Calculated properties

Compound & Space group & Case & Theory & Remark & Result \\
\hline
Ba$_2$DyNbO$_6$ (barium dysprosium niobate) & Fm-3m & O-site vacancy (V$_\text{O}$), in the growth that favours it most & r2SCAN with HSE06 band edges & further charges may be stable; The perfect crystal gains by a distortion that a defect or a carrier set off in another calculation, so it is probably unstable at 0 K, and these numbers are for the undistorted form & formation energy with Fermi level at valence band top (charge +2) -6.16 eV; formation energy with Fermi level at valence band top (charge +1) -2.69 eV; formation energy with Fermi level at valence band top (charge 0) 1.49 eV \\
CuGa$_4$AlTe$_8$ & P-42m & (001) surface plane, outermost layer a half-occupied layer of Cu, subsurface 2 Te & r2SCAN+rVV10 & - & outer atoms move out from slab middle (Cu) -1.20 Å \\
MgVF$_6$ & P-1 & (011) surface plane, outermost layer F, subsurface 2 F, from the bulk band edges & r2SCAN+U & - & electron affinity 6.79 eV \\
AgZnPS$_4$ & Pna2$_1$ & Zn-site vacancy (V$_\text{Zn}$) & r2SCAN with HSE06 band edges & further charges may be stable & unpaired electrons (charge 0) 0.00; unpaired electrons (charge -1) 1; unpaired electrons (charge -2) 0.00 \\
Cu$_2$CdGeTeSe$_3$ & Cm & (110) surface plane, outermost layer a half-occupied layer of Cd, subsurface Se, from the bulk band edges & HSE06 & - & ionization energy 5.49 eV \\
monoclinic ZrO2 & P21/c & Nb on Zr's site & r2SCAN with HSE06 band edges & - & unpaired electrons (charge +1) 0.00; unpaired electrons (charge 0) 1; unpaired electrons (charge -1) 2 \\
BaS2 & C2/c & interstitial H & r2SCAN+rVV10 with HSE06 band edges & - & zero phonon line (hole capture at charge 0) 1.40 eV; relaxation energy (hole capture at charge 0) 1.06 eV \\
BaNiF4 & Cmc21 & F migration by the interstitial mechanism, charge: -1, path: the easiest & r2SCAN+U on a learned potential's paths & - & migration barrier 0.10 eV \\
Nb$_2$IrTe$_6$ & C2/m & - & r2SCAN+rVV10 & - & exfoliation energy 31.2 meV/Å²; exfoliation energy 129 meV/atom; exfoliation energy from a better stacking 32.0 meV/Å²; layer states at Fermi level 0.56 per eV per atom; layer work function 5.11 eV \\
Cu$_2$CdSnTeSe$_3$ & Cm & N-on-Te substitution (N$_\text{Te}$) & r2SCAN+rVV10 with HSE06 band edges & - & transition level above valence band (0/-1) 0.04 eV; transition level below conduction band (0/-1) 0.56 eV \\
B2 AuZn & Pm-3m & (100) surface plane, outermost layer a half-occupied layer of Zn, subsurface Au & r2SCAN & - & outer atoms move out from slab middle (Zn) -0.37 Å \\
Cu$_2$CdGeTe$_2$Se$_2$ & C2 & (11-1) surface plane, outermost layer Ge, subsurface CdTeSe & r2SCAN+rVV10 & - & work function 5.14 eV \\
YZr3Ir2 & Pmc21 & (011) surface, ending in ZrIr over Y & r2SCAN & - & work function 3.56 eV \\
Zr$_{0.262}$Sn$_{0.738}$O$_2$ & P4$_2$/mnm & random alloy & HSE06 & - & computed band gap 3.64 eV \\
SrIrTeO$_6$ & P312 & (10-10) surface plane, outermost layer SrO$_2$, subsurface Ir & r2SCAN & - & work function 3.67 eV \\
Hg$_2$(AsO$_4$)F & C2/c & self-trapped electron & r2SCAN & no self-trapped carrier was found & trapping energy 0.00 eV \\
ordered ZnSnAs$_{1.5}$P$_{0.5}$ & C2 & O-on-P substitution (O$_\text{P}$), in the growth that favours it most & r2SCAN+rVV10 with HSE06 band edges & further charges may be stable & formation energy with Fermi level at valence band top (charge +1) 1.57 eV; formation energy with Fermi level at valence band top (charge 0) 2.13 eV; formation energy with Fermi level at valence band top (charge -1) 2.53 eV; formation energy with Fermi level at valence band top (charge -2) 3.95 eV \\
B4 zinc oxide & - & Cu-on-Zn substitution complexed with a Sn-on-Zn substitution (Cu$_\text{Zn}$–Sn$_\text{Zn}$) & PBE0 & - & transition level above valence band (+2/+1) 2.16 eV \\
BaAl$_4$O$_7$ & Pmn2$_1$ & C-on-O substitution (C$_\text{O}$), site 4b at 0.22 0.86 0.33 & r2SCAN with HSE06 band edges & - & unpaired electrons (charge -2) 0.00 \\
Ba2TiO4 & P21/c & interstitial Ti & HSE06 & - & zero phonon line (electron capture at charge +4) 3.51 eV; relaxation energy (electron capture at charge +4) 1.10 eV; mean phonon energy (electron capture at charge +4) 70 meV; lower bound on the Huang Rhys factor (electron capture at charge +4) 15.7; classical barrier to nonradiative capture (electron capture at charge +4) 1.32 eV; emission peak if radiative (electron capture at charge +4) 2.41 eV \\
BeCdSn2As4 & I-4 & In on Cd's site, in the growth that favours it most & r2SCAN+rVV10 with HSE06 band edges & further charges may be stable & formation energy with Fermi level in mid gap 0.00 eV \\
Sr$_6$SnO$_8$ & Fm-3m & Sn-site vacancy (V$_\text{Sn}$) & r2SCAN with HSE06 band edges & - & transition level above valence band (+3/+1) 0.92 eV; transition level below conduction band (+3/+1) 3.04 eV; transition level above valence band (-1/-2) 1.55 eV; transition level below conduction band (-1/-2) 2.42 eV; transition level above valence band (-3/-4) 2.75 eV; transition level below conduction band (-3/-4) 1.22 eV \\
MnIr8 & I4/mmm & (100) surface, ending in half a plane of MnIr2 over 3 Ir & r2SCAN & - & outer atoms move out from slab middle (Mn) -0.03 Å; outer atoms move out from slab middle (Ir) -0.19 Å \\
HfNbCoSi2 & C2/m & (001) surface, ending in Si over Nb & r2SCAN & - & work function 4.38 eV \\